Calculated properties

When MnIr4Al3 [I4/mmm] is calculated with r2SCAN, the Ir–Al nearest-neighbor distance is 2.58 Å and the Mn–Ir nearest-neighbor distance is 2.62 Å.

When FrAu2As [Cmcm] is calculated with r²SCAN+rVV10, the Au–As nearest-neighbor distance is 2.45 Å and the Fr–Au nearest-neighbor distance is 3.65 Å.

We ran r2SCAN on Rb2Ba2UO6 [C2/m] and found that its U–O nearest-neighbor distance is 2.09 Å, its Ba–O nearest-neighbor distance is 2.63 Å and its Rb–O nearest-neighbor distance is 2.87 Å.

We ran r2SCAN on VGe2 [Fddd] and found that its V–Ge nearest-neighbor distance is 2.56 Å.

When Na3MnPu2Te6 [C2/m] is calculated with r²SCAN+rVV10, the Mn–Te nearest-neighbor distance is 2.94 Å, the Pu–Te nearest-neighbor distance is 3.09 Å and the Na–Te nearest-neighbor distance is 3.18 Å.

When Y6Ge2PS3 [C2/m] is calculated with r2SCAN, the Y–Ge nearest-neighbor distance is 2.81 Å, the Y–P nearest-neighbor distance is 2.81 Å and the Y–S nearest-neighbor distance is 2.85 Å.

We ran r2SCAN on Zr4AlGe [I422] and found that its Al–Ge nearest-neighbor distance is 2.70 Å and its Zr–Al nearest-neighbor distance is 2.89 Å.

When HfPdZn [P4/mmm] is calculated with r2SCAN, the Pd–Zn nearest-neighbor distance is 2.71 Å, the Hf–Pd nearest-neighbor distance is 2.82 Å and the Hf–Zn nearest-neighbor distance is 2.84 Å.

When BaAg2O2 [I41/amd] is calculated with r2SCAN, the Ag–O nearest-neighbor distance is 2.08 Å and the Ba–O nearest-neighbor distance is 2.58 Å.

We ran r2SCAN on La2Rh3Sn [R-3m] and found that its Rh–Sn nearest-neighbor distance is 2.67 Å and its La–Rh nearest-neighbor distance is 3.01 Å.

When Li2FeF6 [P42/mnm] is calculated with r²SCAN+U, the Fe–F nearest-neighbor distance is 1.80 Å and the Li–F nearest-neighbor distance is 1.90 Å.

We ran r2SCAN on Y3Ga9Al2 [Immm] and found that its shortest Ga–Ga bond length is 2.50 Å, its Ga–Al nearest-neighbor distance is 2.62 Å and its Y–Ga nearest-neighbor distance is 3.08 Å.

We ran r2SCAN on AgPdSbO4 [Imma] and found that its Sb–O nearest-neighbor distance is 2.01 Å, its Pd–O nearest-neighbor distance is 2.06 Å and its Ag–O nearest-neighbor distance is 2.32 Å.

When Ba3Au3As2 [Cmcm] is calculated with r²SCAN+rVV10, the Au–As nearest-neighbor distance is 2.56 Å, the Ba–Au nearest-neighbor distance is 3.34 Å and the Ba–As nearest-neighbor distance is 3.38 Å.

We ran r²SCAN+rVV10 on CaHBr (calcium hydride bromide) [Cmcm] and found that its Ca–H nearest-neighbor distance is 2.30 Å and its Ca–Br nearest-neighbor distance is 3.01 Å.

We ran r2SCAN on Y3Mg2Pd4 [C2/m] and found that its Mg–Pd nearest-neighbor distance is 2.65 Å and its Y–Pd nearest-neighbor distance is 2.83 Å.

When BaZn2In [R3m] is calculated with r2SCAN, the shortest Zn–Zn bond length is 2.58 Å, the Zn–In nearest-neighbor distance is 2.88 Å and the Ba–In nearest-neighbor distance is 3.58 Å.

We ran r²SCAN+rVV10 on ZnSnSb2 (zinc tin antimonide) [P-4m2] and found that its Zn–Sb nearest-neighbor distance is 2.63 Å and its Sn–Sb nearest-neighbor distance is 2.83 Å.

We ran r2SCAN on Sc6PtAg5 [Immm] and found that its Sc–Pt nearest-neighbor distance is 2.84 Å and its Sc–Ag nearest-neighbor distance is 2.90 Å.

When K2LaSmSe4 [P2/m] is calculated with r²SCAN+rVV10, the Sm–Se nearest-neighbor distance is 2.94 Å, the La–Se nearest-neighbor distance is 3.01 Å and the K–Se nearest-neighbor distance is 3.28 Å.

We ran r2SCAN on MgCo8 [I4/mmm] and found that its shortest Co–Co bond length is 2.38 Å and its Mg–Co nearest-neighbor distance is 2.59 Å.

When Rh18Zn11B8 [P4/mbm] is calculated with r2SCAN, the Rh–B nearest-neighbor distance is 2.10 Å, the shortest Zn–Zn bond length is 2.53 Å, the Rh–Zn nearest-neighbor distance is 2.57 Å and the Zn–B nearest-neighbor distance is 2.58 Å.

When Pt3InB [R-3m] is calculated with r2SCAN, the Pt–B nearest-neighbor distance is 2.16 Å and the Pt–In nearest-neighbor distance is 2.84 Å.

When MgAg4As2 [R-3m] is calculated with r2SCAN, the Ag–As nearest-neighbor distance is 2.71 Å and the Mg–As nearest-neighbor distance is 2.97 Å.